DFT results

When Mn2Fe3As4 (P42/m) is calculated with r2SCAN, the volume is 16 Å³/atom.
We ran r2SCAN on Hf5Al2C3 (R-3m) and found that its volume is 16 Å³/atom.
We ran r2SCAN on Hf3OsSi3 (Cmcm) and found that its volume is 16 Å³/atom.
When GdY2Sc3O6(O2)3 (Cm) is calculated with r2SCAN, the volume is 12 Å³/atom.
When La4BiAs3 (I4/mmm) is calculated with r²SCAN+rVV10, the volume is 31 Å³/atom.
When Zr3In2N2 (P-3m1) is calculated with r²SCAN+rVV10, the volume is 16 Å³/atom.
When Bi2(SO4)2(S2O3) (Cc) is calculated with r2SCAN, the volume is 15 Å³/atom.
We ran r²SCAN+rVV10 on BaIr4Bi12 (Im-3) and found that its volume is 28 Å³/atom.
When ScZrTe4 (P2/m) is calculated with r2SCAN, the volume is 32 Å³/atom.
When LiLaAg15Ga8Al7Se32 (P2) is calculated with HSEsol, the volume is 24 Å³/atom.
When Ti4V2O9 (P-3c1) is calculated with HSE06, the volume is 10 Å³/atom.
When RbPb2BiSe4 (R-3m) is calculated with r2SCAN, the volume is 31 Å³/atom.